First-principles data

Within DFT-r2SCAN, Hf3Ru2Tl2 in I4/mmm is found to have a density of 13.50 g/cm³, a cohesive energy of 5.48 eV/atom and a states at Fermi level of 0.442 per eV per atom.
Within DFT-r2SCAN, high-temperature hexagonal barium aluminum oxide is found to have a density of 4.07 g/cm³, an energy above competing phases of -20 meV/atom and a cohesive energy of 6.26 eV/atom. Measurements on BaAl2O4 (P63) find a density of 3.99 g/cm³.
CrTiN2 in #166 was studied in DFT-r2SCAN, where its density equals 5.79 g/cm³, its energy above competing phases equals 29 meV/atom, its cohesive energy equals 5.81 eV/atom and its states at Fermi level equals 0.25 per eV per atom.
Within DFT-r2SCAN, BiAs3O6 in P212121 is found to have a density of 5.37 g/cm³, an energy above competing phases of 48 meV/atom and a cohesive energy of 4.05 eV/atom.
Within r2SCAN+rVV10, K2Na4Ca18O21 in #164 is found to have a density of 3.11 g/cm³, an energy above competing phases of 46 meV/atom, a cohesive energy of 5.20 eV/atom and a states at Fermi level of 0.09 per eV per atom.
Within DFT-r2SCAN, α-strontium metasilicate in #15 is found to have a density of 3.65 g/cm³ and a cohesive energy of 6.27 eV/atom. Measurements on it find a density of 3.65 g/cm³ (monoclinic).
TaCoB in #62 was studied in DFT-r2SCAN, where its density equals 12.90 g/cm³, its energy above competing phases equals 41 meV/atom, its cohesive energy equals 6.86 eV/atom and its states at Fermi level equals 0.64 per eV per atom.
Y8WMo7O24 in P1 was studied in r2SCAN+U, where its density equals 6.55 g/cm³ and its energy above competing phases equals 30 meV/atom.
molybdic oxide in #148 was studied in r2SCAN+U, where its density equals 4.43 g/cm³. As measured, MoO3 (orthorhombic, Pnma) has a density of 4.6 g/cm³.
Within r2SCAN+U, CrIrWO6 in P42nm is found to have a density of 9.06 g/cm³ and an energy above competing phases of 68 meV/atom.
Within DFT-r2SCAN, Cs2Zn2BeTe4 in #72 is found to have a density of 5.04 g/cm³, an energy above competing phases of 8 meV/atom and a cohesive energy of 2.74 eV/atom.
Within DFT-r2SCAN, B2 NiGa is found to have a density of 8.95 g/cm³, an energy above competing phases of 46 meV/atom, a cohesive energy of 4.09 eV/atom and a states at Fermi level of 0.40 per eV per atom.
Fe6CoGe in P4/mmm was studied in DFT-r2SCAN, where its density equals 8.16 g/cm³, its energy above competing phases equals 31 meV/atom, its cohesive energy equals 4.65 eV/atom and its states at Fermi level equals 0.56 per eV per atom.
Within r2SCAN+rVV10, rock-salt strontium monoselenide in #225 is found to have a density of 4.54 g/cm³, an energy above competing phases of -511 meV/atom and a cohesive energy of 4.70 eV/atom. Experimentally, it has a density of 4.544 g/cm³ and a cohesive energy of 776 kJ/mol (heats of formation).
Ti9VB2Sb6 in P312 was studied in DFT-PBEsol, where its density equals 7.06 g/cm³, its energy above competing phases equals 30 meV/atom and its states at Fermi level equals 0.51 per eV per atom.
Within DFT-r2SCAN, Rh3Cu in #129 is found to have a density of 11.70 g/cm³, an energy above competing phases of 16 meV/atom, a cohesive energy of 5.04 eV/atom and a states at Fermi level of 0.97 per eV per atom.
BaTb2O4 in #11 was studied in DFT-r2SCAN, where its density equals 7.78 g/cm³ and its energy above competing phases equals 16 meV/atom.
RbTlIn6Ga4O16 in #10 was studied in DFT-r2SCAN, where its density equals 7.11 g/cm³, its energy above competing phases equals 54 meV/atom and its cohesive energy equals 4.47 eV/atom.
Within DFT-r2SCAN, Cr5Si in #65 is found to have a density of 6.50 g/cm³, an energy above competing phases of 44 meV/atom, a cohesive energy of 3.75 eV/atom and a states at Fermi level of 0.78 per eV per atom.
Within DFT-r2SCAN, Co2GeSi3 in #166 is found to have a density of 5.85 g/cm³, an energy above competing phases of 76 meV/atom, a cohesive energy of 4.84 eV/atom and a states at Fermi level of 0.34 per eV per atom.
KSb5S8 in #7 was studied in r2SCAN+rVV10, where its density equals 4.16 g/cm³, its energy above competing phases equals -6 meV/atom and its cohesive energy equals 3.31 eV/atom.
V3Ge2C2 in #194 (without spin polarization) was studied in DFT-r2SCAN, where its density equals 6.42 g/cm³, its cohesive energy equals 5.68 eV/atom and its states at Fermi level equals 0.576 per eV per atom.
LiAlSi2As4 in #31 was studied in DFT-r2SCAN, where its density equals 3.73 g/cm³ and its cohesive energy equals 3.59 eV/atom.
Within DFT-r2SCAN, Li29Mg2O(CN2)15(NH2) in Cm is found to have a density of 1.55 g/cm³, an energy above competing phases of 35 meV/atom and a cohesive energy of 4.77 eV/atom.